Calculated properties

Hafnium substituting for aluminum neighboring yttrium substituting for aluminum in wurtzite aluminum nitride (charge -1, spin 1, about Cs symmetry, nucleus: Al with 4 N at 1.82 to 1.90 Å, 5.47 Å from the atom with the most spin, mean of 2 alike) was studied in PBEsol on HSE06 geometries (remark: the isotropic part lacks core polarization), where its ²⁷Al isotropic hyperfine coupling constant equals 16.1 MHz and its b(²⁷Al) = (A_∥ − A_iso)/2 equals 0.64 MHz.